Computed values

| compound | case | functional | remark | result |
|---|---|---|---|---|
| Ir self-diffusion along the coincidence interface of Ir(111) with Ti(0001) | matched at 16:13 surface cells, rotated by 13.9°, Ti strained by 2.7% and 2.7% | PBEsol | the same calculation in r2SCAN missed its lab check; an idealized interface; metastable, as the host can rebuild around the defect; the interface's composition is only metastable; a lower structure of the clean boundary exists | Em(V_Ir) along [1̄01] 1.96 eV; Em(V_Ir) along [12̄1] 1.96 eV; Em of the Ir self-interstitial along [1̄01] 0.98 eV; Em of the Ir self-interstitial along [12̄1] 0.98 eV |
| Ir self-diffusion along the coincidence interface of Ir(111) with two sheets of graphene | matched at 13:16 surface cells, rotated by 13.9°, graphene strained by -0.5% and -0.5% | RPBE+D4 | the same calculation in r2SCAN missed its lab check; an idealized interface | Em(V_Ir) along [1̄01] 2.40 eV; Em(V_Ir) along [12̄1] 2.40 eV; Em of the Ir self-interstitial along [1̄01] 0.57 eV; Em of the Ir self-interstitial along [12̄1] 0.57 eV |
| Ir self-diffusion along the coincidence interface of Ir(111) with N-terminated wurtzite AlN(000-1) | matched at 4:3 surface cells, rotated by 30°, AlN strained by 1% and 1% | PBEsol | the same calculation in r2SCAN missed its lab check; an idealized interface | Em(V_Ir) along [1̄01] 1.53 eV; Em(V_Ir) along [12̄1] 1.53 eV; Em of the Ir self-interstitial along [1̄01] 2.49 eV; Em of the Ir self-interstitial along [12̄1] 2.49 eV |
| Ir self-diffusion along the Σ5 (310)[001] symmetric tilt grain boundary in fcc Ir | - | r2SCAN | this method missed its lab check | Em(V_Ir) along [001] 1.43 eV; Em(V_Ir) along [13̄0] 1.54 eV; Em of the Ir self-interstitial along [001] 0.46 eV; Em of the Ir self-interstitial along [13̄0] 0.40 eV |